tetragonal CaAcGaO₄ (I4mm, #107)
functional: MACE-MPA-0 (machine-learned potential)
G_VRH: 61.58 GPa
aggregate Young's modulus Y (VRH): 159.7 GPa
elastic stiffness c11: 201.6 GPa
elastic stiffness c12: 106.5 GPa
elastic stiffness c13: 97.10 GPa
elastic stiffness c33: 177.1 GPa

rhombohedral Al₂Ni₃As (R3̄m, #166)
functional: GGA-PBEsol
G_VRH: 61.58 GPa
aggregate Young's modulus Y (VRH): 164.2 GPa
elastic stiffness c11: 236.9 GPa
elastic stiffness c12: 110.8 GPa
elastic stiffness c13: 113.1 GPa
elastic stiffness c33: 358.8 GPa

LaGa6AlN8 (P-42m)
functional: PET-OMAD-S (machine-learned potential)
G_VRH: 55.24 GPa
aggregate Young's modulus Y (VRH): 148.5 GPa
elastic stiffness c11: 222.9 GPa
elastic stiffness c12: 126.0 GPa
elastic stiffness c13: 131.2 GPa
elastic stiffness c33: 204.3 GPa

Rb3TaO8 (I-42m)
functional: PET-OMAD-S (machine-learned potential)
G_VRH: 10.99 GPa
aggregate Young's modulus Y (VRH): 29.65 GPa
elastic stiffness c11: 62.74 GPa
elastic stiffness c12: 33.17 GPa
elastic stiffness c13: 20.35 GPa
elastic stiffness c33: 37.37 GPa

rhombohedral Sc₄In₃N₇ (R3m, #160)
functional: PET-OMat-S (machine-learned potential)
G_VRH: 108.6 GPa
aggregate Young's modulus Y (VRH): 271.1 GPa
elastic stiffness c11: 351.7 GPa
elastic stiffness c12: 104.0 GPa
elastic stiffness c13: 88.67 GPa
elastic stiffness c33: 344.5 GPa

ZnSiO3 (C2/m)
functional: GGA-PBEsol
G_VRH: 64.12 GPa
aggregate Young's modulus Y (VRH): 171.9 GPa
Hill-averaged Poisson ratio: 0.341
polycrystalline longitudinal elastic wave velocity vl: 7.314 km s⁻¹
isotropic aggregate VS: 3.593 km s⁻¹

chalcopyrite ZnSiSb₂
functional: SevenNet-0+D3(BJ) (machine-learned potential)
G_VRH: 8.44 GPa
aggregate Young's modulus Y (VRH): 24.16 GPa
elastic stiffness c11: 76.07 GPa
elastic stiffness c12: 64.23 GPa
elastic stiffness c13: 54.27 GPa
elastic stiffness c33: 55.65 GPa

orthorhombic Ga₂Al₃P₄As (Imm2, #44)
functional: GFN1-xTB (tight binding)
G_VRH: 35.81 GPa
aggregate Young's modulus Y (VRH): 91.37 GPa
Hill-averaged Poisson ratio: 0.276
empirically predicted hardness HV: 5.407 GPa
polycrystalline longitudinal elastic wave velocity vl: 6.024 km s⁻¹
isotropic aggregate VS: 3.352 km s⁻¹

Ag2Ni3In (R-3m)
functional: PET-OMat-S (machine-learned potential)
G_VRH: 38.37 GPa
aggregate Young's modulus Y (VRH): 103.7 GPa
elastic stiffness c11: 173.2 GPa
elastic stiffness c12: 98.02 GPa
elastic stiffness c13: 85.67 GPa
elastic stiffness c33: 160.4 GPa

PbCd2Te3 (Imm2)
functional: MACE-MPA-0 (machine-learned potential)
remark: doubtful: the cell is unstable against strain in DFT
G_VRH: 4.17 GPa
aggregate Young's modulus Y (VRH): 11.96 GPa
Hill-averaged Poisson ratio: 0.433
polycrystalline longitudinal elastic wave velocity vl: 2.535 km s⁻¹
isotropic aggregate VS: 0.871 km s⁻¹
Debye temperature from elastic wave velocities: 85.52 K

MgY2B6 (P6/mmm)
functional: PET-MAD-S 1.6 (machine-learned potential)
G_VRH: 116.7 GPa
aggregate Young's modulus Y (VRH): 272.0 GPa
elastic stiffness c11: 335.8 GPa
elastic stiffness c12: 76.66 GPa
elastic stiffness c13: 40.90 GPa
elastic stiffness c33: 251.4 GPa

monoclinic Sr₂Hg₄AlInSi₂ (C2, #5)
functional: PET-MAD-S 1.6 (machine-learned potential)
G_VRH: 16.80 GPa
aggregate Young's modulus Y (VRH): 45.39 GPa
Hill-averaged Poisson ratio: 0.351
polycrystalline longitudinal elastic wave velocity vl: 3.003 km s⁻¹
isotropic aggregate VS: 1.438 km s⁻¹
Debye temperature from elastic wave velocities: 166.8 K

hexagonal AgCuV₂O₄ (P6̄m2, #187)
functional: PET-OMat-S (machine-learned potential)
remark: doubtful: it relaxed to a cell whose proportions differ from the given one's by over 8%
G_VRH: 32.41 GPa
aggregate Young's modulus Y (VRH): 90.13 GPa
elastic stiffness c11: 166.6 GPa
elastic stiffness c12: 103.6 GPa
elastic stiffness c13: 99.45 GPa
elastic stiffness c33: 351.9 GPa

Ca2AgAl7 (P4mm)
functional: PET-OMAD-S (machine-learned potential)
G_VRH: 30.96 GPa
aggregate Young's modulus Y (VRH): 79.33 GPa
elastic stiffness c11: 87.49 GPa
elastic stiffness c12: 42.96 GPa
elastic stiffness c13: 41.89 GPa
elastic stiffness c33: 120.8 GPa

rhombohedral Sn₅SSe₂Te₂ (R3̄m, #166)
functional: PET-OMat-S (machine-learned potential)
G_VRH: 19.40 GPa
aggregate Young's modulus Y (VRH): 50.88 GPa
elastic stiffness c11: 70.94 GPa
elastic stiffness c12: 26.31 GPa
elastic stiffness c13: 38.41 GPa
elastic stiffness c33: 56.74 GPa

orthorhombic Hf₂TaSn (Ama2, #40)
functional: PET-OMat-S (machine-learned potential)
G_VRH: 32.00 GPa
aggregate Young's modulus Y (VRH): 88.15 GPa
largest normal-mode wavenumber at the simulation cell's Brillouin-zone center: 203.6 1/cm
ΔE_mix vs. Pm3̄n Hf₃Sn and Pm3̄n Ta₃Sn: 24.08 meV atom⁻¹
Hill-averaged Poisson ratio: 0.378
polycrystalline longitudinal elastic wave velocity vl: 3.517 km s⁻¹

YNiHgSi2 (I-4m2)
functional: MACE-MPA-0 (machine-learned potential)
G_VRH: 39.35 GPa
aggregate Young's modulus Y (VRH): 104.3 GPa
elastic stiffness c11: 154.1 GPa
elastic stiffness c12: 75.10 GPa
elastic stiffness c13: 68.81 GPa
elastic stiffness c33: 164.4 GPa

tetragonal MgBeSe₂ (P4̄m2, #115)
functional: PET-OMAD-S (machine-learned potential)
G_VRH: 25.25 GPa
aggregate Young's modulus Y (VRH): 66.20 GPa
largest normal-mode wavenumber at the simulation cell's Brillouin-zone center: 507.4 1/cm
Hill-averaged Poisson ratio: 0.311
polycrystalline longitudinal elastic wave velocity vl: 4.953 km s⁻¹
isotropic aggregate VS: 2.594 km s⁻¹

trigonal Cu₂GaAl₂ (P3̄m1, #164)
functional: SevenNet-l3i5 (machine-learned potential)
G_VRH: 20.88 GPa
aggregate Young's modulus Y (VRH): 58.55 GPa
elastic stiffness c11: 131.9 GPa
elastic stiffness c12: 95.21 GPa
elastic stiffness c13: 70.55 GPa
elastic stiffness c33: 161.7 GPa

monoclinic Mg₂AgZn₂Hg (C2/m, #12)
functional: PET-MAD-S 1.6 (machine-learned potential)
G_VRH: 28.26 GPa
aggregate Young's modulus Y (VRH): 74.92 GPa
largest normal-mode wavenumber at the simulation cell's Brillouin-zone center: 251.8 1/cm
Hill-averaged Poisson ratio: 0.325
polycrystalline longitudinal elastic wave velocity vl: 3.819 km s⁻¹
isotropic aggregate VS: 1.943 km s⁻¹

monoclinic CdAl₂Te₂Se₂ (C2, #5)
functional: PET-OMat-S (machine-learned potential)
G_VRH: 17.08 GPa
aggregate Young's modulus Y (VRH): 42.90 GPa
Hill-averaged Poisson ratio: 0.256
polycrystalline longitudinal elastic wave velocity vl: 3.386 km s⁻¹
isotropic aggregate VS: 1.941 km s⁻¹
Debye temperature from elastic wave velocities: 205.9 K

Rh4NiRuAl6 (I4/mmm)
functional: PET-OMat-S (machine-learned potential)
G_VRH: 91.30 GPa
aggregate Young's modulus Y (VRH): 235.4 GPa
elastic stiffness c11: 317.3 GPa
elastic stiffness c12: 98.03 GPa
elastic stiffness c13: 146.2 GPa
elastic stiffness c33: 259.8 GPa

Nb3WMo4 (P4/mmm)
functional: PET-MAD-S 1.6 (machine-learned potential)
G_VRH: 75.12 GPa
aggregate Young's modulus Y (VRH): 195.9 GPa
elastic stiffness c11: 305.0 GPa
elastic stiffness c12: 100.3 GPa
elastic stiffness c13: 98.36 GPa
elastic stiffness c33: 297.2 GPa

monoclinic TaNb₂Ru₆Pt₃ (C2/m, #12)
functional: MACE-MPA-0 (machine-learned potential)
G_VRH: 146.2 GPa
aggregate Young's modulus Y (VRH): 375.5 GPa
largest normal-mode wavenumber at the simulation cell's Brillouin-zone center: 211.3 1/cm
ΔE_mix vs. P4/mmm NbRu₂Pt and P4/mmm TaRu₂Pt: -1.297 meV atom⁻¹
Hill-averaged Poisson ratio: 0.284
polycrystalline longitudinal elastic wave velocity vl: 5.850 km s⁻¹

CaAl2TiO6 (R-3)
functional: GGA-PBEsol
G_VRH: 70.74 GPa
aggregate Young's modulus Y (VRH): 179.2 GPa
elastic stiffness c11: 328.2 GPa
elastic stiffness c12: 95.75 GPa
elastic stiffness c13: 45.21 GPa

Be4Te3O (P-43m)
functional: MACE-MPA-0 (machine-learned potential)
G_VRH: 34.41 GPa
aggregate Young's modulus Y (VRH): 91.44 GPa
largest normal-mode wavenumber at the simulation cell's Brillouin-zone center: 541.4 1/cm
ΔE_mix vs. F4̄3m BeTe and F4̄3m BeO: 373.0 meV atom⁻¹
Hill-averaged Poisson ratio: 0.329
polycrystalline longitudinal elastic wave velocity vl: 5.117 km s⁻¹

trigonal AlSnTe₃ (P3̄1m, #162)
functional: rVV10
G_VRH: 7.98 GPa
aggregate Young's modulus Y (VRH): 21.79 GPa
elastic stiffness c11: 72.28 GPa
elastic stiffness c12: 27.81 GPa
elastic stiffness c13: 10.27 GPa

cubic HfRuCoAl (F4̄3m, #216)
functional: MACE-MPA-0 (machine-learned potential)
G_VRH: 95.10 GPa
aggregate Young's modulus Y (VRH): 244.4 GPa
elastic stiffness c11: 307.3 GPa
elastic stiffness c12: 130.9 GPa
elastic stiffness c44: 100.0 GPa
Hill-averaged Poisson ratio: 0.285

Cd4ZnTe5 (Imm2)
functional: Stillinger-Weber (force field)
G_VRH: 20.07 GPa
aggregate Young's modulus Y (VRH): 52.36 GPa
Hill-averaged Poisson ratio: 0.304
polycrystalline longitudinal elastic wave velocity vl: 3.496 km s⁻¹
isotropic aggregate VS: 1.854 km s⁻¹
Debye temperature from elastic wave velocities: 192.7 K

zinc-blende InP (F-43m)
functional: r2SCAN meta-GGA
G_VRH: 34.70 GPa
aggregate Young's modulus Y (VRH): 89.09 GPa
elastic stiffness c11: 98.55 GPa
elastic stiffness c12: 53.69 GPa
elastic stiffness c44: 46.50 GPa
experiment: shear modulus = 36.5 GPa (zincblende, isotropic polycrystal average), Young's modulus = 89 GPa, C11 = 102.2 GPa (single crystal, 298 K), C12 = 56.1 GPa (298 K), C44 = 46 GPa (cubic ZnS structure)

cubic ScZrRuCu (F4̄3m, #216)
functional: MACE-MPA-0 (machine-learned potential)
G_VRH: 44.30 GPa
aggregate Young's modulus Y (VRH): 119.7 GPa
elastic stiffness c11: 193.1 GPa
elastic stiffness c12: 103.6 GPa
elastic stiffness c44: 43.99 GPa
Hill-averaged Poisson ratio: 0.350

TiAu4Ag (C2/m)
functional: SevenNet-0 (machine-learned potential)
G_VRH: 15.28 GPa
aggregate Young's modulus Y (VRH): 44.10 GPa
Hill-averaged Poisson ratio: 0.443
polycrystalline longitudinal elastic wave velocity vl: 3.176 km s⁻¹
isotropic aggregate VS: 1.018 km s⁻¹
Debye temperature from elastic wave velocities: 132.4 K